| compound | system | method | remark | result |
|---|---|---|---|---|
| N solute at the Σ9 (114)[11̄0] STGB in fcc Rh | interstitial impurity, 0.82 impurity atoms per nm² | PBEsol + Landauer transport | the same calculation in r2SCAN missed its lab check on pure metals' clean boundaries; may not be converged | ΔγGB (specific resistance change from the clean GB) 0.050 fΩ m²; specific resistance 0.469 fΩ m²; 1 − T̄ (T̄ = mean electron transmission probability) 52.5 %; Landauer conductance per unit area 1.119 ×10¹⁵ S/m² |
| (0001̄) face of 4H-SiC with a monolayer of H, one on each top C atom | etch step (*Si)3CH + O(g) → (*Si)3C• + OH(g) (O• taking H), simulation cell with a 0.98 nm² cross-section parallel to the surface | r2SCAN+rVV10 | this method missed its lab check on barriers; on the hexagonally stacked one of this polytype's two terraces; semilocal DFT tends to lower or remove radicals' barriers; the gas has taken charge in one state, which semilocal DFT tends to put too low | Ea from the adsorbed state 0.05 eV |
| amorphous In-Ga-Zn oxide (In:Ga:Zn = 4:1:1) | In atom (bonded to 6 O at 2.11 to 2.27 Å), defect-free, quenched sample 5 | LAK on r2SCAN geometries | such values missed their lab check, which had only other elements; a learned potential made the glass; the sign means little, as η is near 1 | ¹¹⁵In quadrupolar coupling constant C_Q 128 MHz |
| Mn_6 cluster on the clean Ta-terminated θ-TaN(0001) surface | most stable flat-lying geometry | DFT (PBEsol) | - | minimum Mn–Mn distance within the cluster 2.30 Å; closest contact with a surface Ta atom 2.41 Å; qB(cluster) -0.81 e; μ_spin(cluster), Hirshfeld 9.4 μ_B; adhesion energy relative to the free cluster frozen in its supported geometry (positive = bound) 15.97 eV |
| self-trapped holes (a peroxide at charge +2) in amorphous Ga-Zn oxide (Ga:Zn = 1:5) | site: O at the VBM (atoms within a few Å), original neighbours Ga 1.89 Å, Zn 2.02 Å, Zn 2.08 Å, Zn 2.16 Å, EF at E_CBM, vs. perfect film | DFT (r2SCAN) | a learned potential made the glass; not checked against measurements, and a related check on crystals missed; one site in one model | charged-state formation energy (q = +2) 2.54 eV |
| substitutional H on an O site in amorphous indium tin oxide (In/Sn = 5/1) | H attached to In (1.90 Å) and a second In (2.04 Å), 2.69 Å from the closest O, charge state q = +1 | DFT (r2SCAN) | a learned potential made the glass; this method's wavenumbers just missed their lab check | highest harmonic wavenumber of H 1272 cm⁻¹; Bader atomic charge of H -0.48 e |
| one Zr adatom on free-standing monolayer h-BN with a tetravacancy (one N and its three neighbours removed) whose 6 rim atoms each hold one H | as-landed position, N_sheet = 74 with PBC | HSE06+rVV10 on r2SCAN+rVV10 geometries | - | highest occupied molecular orbital (HOMO) energy with respect to the vacuum on the atom's side of the sheet -3.44 eV; lowest unoccupied level relative to vacuum on the atom side -2.09 eV |
| corundum (Al₂O₃) | V(O)-Zn(Al) associate, charge +2, spin 1/2, about C1 symmetry, nucleus: Zn with 5 O at 1.90 to 2.01 Å, part of the defect, 2.0 Å from the atom with the most spin | PBEsol on HSE06 geometries | - | ⁶⁷Zn quadrupolar coupling constant CQ 10.4 MHz; local spin population from Voronoi analysis 0.131 electrons |
| Si(110) with an overlayer of SiO₂ | Si atom (bonded to 1 O at 1.62 Å and 3 Si at 2.32 to 2.34 Å; bonded to the added O; 3.2 Å into the Si from the interface) at interstitial O (charge 0; 2.0 Å into the Si from the interface) in a stack | r2SCAN ΔSCF on HSE06 geometries | atoms' shifts narrowly missed their lab check; one small model of the interface; the frozen core made Si's shifts 12% too large in test molecules | binding-energy shift of the Si 2p photoemission line from its mean position in the defect-free Si interior 0.72 eV |
| rock salt GaN with Li on 8.33% of the cation sites and P on 8.33% of the cation sites | stress-free, one quasi-random Ga40Li4P4N48 cell | r2SCAN+rVV10 | - | effective coordination number of nitrogen 4.7; mean bond length around N 2.011 Å |
| bare (110) face of InP | reaction Zn(C2H5)2(g) → ZnC2H5* + C2H5* (dissociative adsorption; ZnC2H5 goes to the P atom and C2H5 to the In atom) at two top atoms that face each other across a trough (bare In and bare P), calculated in a cell of 1.47 square nanometers | rev-vdW-DF2//r2SCAN+rVV10 | not checked against measurements | pre-reaction adsorption energy (negative = energetically favorable) -0.86 eV; ΔE_rxn (separated reactants → product) -0.91 eV |
| Ru substituting for one Ti atom 4.2 Å beneath the Si-terminated (021) surface of C49-TiSi₂ | axes labelled so that a < c < b | BEEF-vdW on rescaled rev-vdW-DF2 geometries | the same calculation in rev-vdW-DF2 missed its lab check on pure metals; the real surface would probably be partly covered by its own adatoms | substitution energy E_sub (Ru on the Ti site, elemental solid reference states) 1.60 eV; solute segregation energy (zero at the corresponding site 4.5 Å deep, negative where this site is more stable) -0.06 eV |